DFT results

* tetragonal Ca$_4$LaSe$_5$ in I4/mmm, tetragonal: DFT (PBEsol) cell volume per atom 25.7 Å³ per atom
* orthorhombic Ru$_2$AgCu$_3$(0 1 0) slab in Amm2, orthorhombic, 3.8 Å thin film: HSE06 hybrid DFT density of electronic states g(E) within roughly 0.2 eV on either side of the Fermi level 0.511 states/eV per atom
* monoclinic Cu$_2$HgGeSSe$_3$(0 1 0) slab in Cm, monoclinic, 12.1 Å thin film: HSE06 hybrid DFT ionization potential 6.02 eV
* Sc3Se in Pnma: r2SCAN meta-GGA density of electronic states g(E) within roughly 0.4 eV on either side of the Fermi level 0.930 states/eV per atom
* NiF3, (11-20) film, about 10 Å thick, with Br for the outermost F: HSE06 hybrid DFT (remark: doubtful) electron affinity 6.50 eV
* monoclinic TiAgIn(1 0 0) slab in C2/m, monoclinic, 21.4 Å thin film: HSE12 net spin moment 0.52 Bohr magnetons per atom
* monoclinic BaSn$_5$Te$_6$(0 1 0) slab in C2/m, monoclinic, 6.8 Å thin film: SevenNet-0 (machine-learned potential) E$_{surf}$ 0.30 J/m2
* rhombohedral GeSi$_{12}$C in R3m, rhombohedral, P$_\text{Ge}$ defect, substitution level 1/4: PET-MAD-S 1.6 (machine-learned potential) substitution energy -0.17 eV
* tetragonal Ca$_2$Zn$_4$Ga$_3$Si in P-4m2, tetragonal: r2SCAN meta-GGA lattice constant a 4.170 Å, c-axis lattice parameter 10.70 Å
* orthorhombic Pb$_2$HgF$_6$ in Immm, orthorhombic: DFT (PBEsol) CBM effective mass 1.08 m_0
* hexagonal Sc$_5$Sn$_3$ in P6$_3$/mcm, hexagonal: DFT (PBEsol) density of electronic states g(E) within roughly 0.4 eV on either side of the Fermi level 0.771 states/eV per atom
* monoclinic ZrTiSe$_2$S$_2$ in P2/m, monoclinic: r2SCAN+D3(BJ) average distance between S and its 3 nearest neighbours 2.488 Å
* monoclinic Sn$_4$GeS$_4$Se$_6$ in Cm, monoclinic, nanosheet, 2 layers thick: rVV10 electron affinity 5.77 eV
* AuCoF6 in P-1, sheet, 1 layer: r2SCAN meta-GGA electron affinity 7.28 eV
* tetragonal Y$_2$PtN$_2$ in I4/mmm, tetragonal, neutral v$_\text{N}$ defect, supercell size: 25 atoms: DFT (PBEsol) density of electronic states g(E) within roughly 0.4 eV on either side of the Fermi level 0.180 states/eV per atom
* hexagonal Ti$_2$InN in P6$_3$/mmc, hexagonal, Cd$_\text{In}$ defect, substitution level 1/8: r2SCAN-L density of electronic states g(E) within roughly 0.4 eV on either side of the Fermi level 0.537 states/eV per atom
* YMnGe, (001) slab, thickness ≈ 14 Å, indices referred to the ordered cell, Ga substituted for the outermost Y: HISS density of electronic states g(E) within roughly 0.2 eV on either side of the Fermi level 0.336 states/eV per atom, spin polarization P close to the Fermi level -59.95 %, largest atomic spin magnetic moment 4.093 μ_B
* tetragonal ZrFeMnSi2 in I-4m2, Mo at the Zr position, 1 in 5: r2SCAN meta-GGA lattice constant a 3.659 Å, c-axis lattice parameter 10.61 Å, ⟨d$_{NN}$⟩ (dopant site, 16-fold coordination) 3.014 Å, volumetric strain based on volume per atom -1.394 %
* cubic TiVRhGa(1 1 0) slab in F-43m, cubic, 8.6 Å thin film: HSE06 hybrid DFT net spin moment 0.75 Bohr magnetons per atom
* WCo4Al in P-3m1, (10-10) surface, 12.0 Å film: HSE06 hybrid DFT E$_{vac}$ − E$_F$ 4.44 eV
* monoclinic Sn$_3$AsTe$_2$(0 0 1) slab in C2/m, monoclinic, 13.1 Å thin film: r2SCAN+rVV10 calculated E$_g$ 0.00 eV
* tetragonal Lu$_2$SnTe in I-42d, tetragonal: DFT (PBEsol) (remark: doubtful: the gap is so narrow that the bands may be inverted) hole effective mass (harmonic mean over directions) 0.373 m_0
* monoclinic CuHgF$_5$ in C2/m, monoclinic, Zn$_\text{Cu}$ defect, substitution level 1/4: r2SCAN meta-GGA substitution energy -1.30 eV
* monoclinic InGaAlSb$_3$ in Pm, monoclinic, neutral v$_\text{In}$ defect (site 1 of 2), supercell size: 48 atoms, reference: pure elements: r2SCAN meta-GGA (remark: doubtful) formation enthalpy 2.16 eV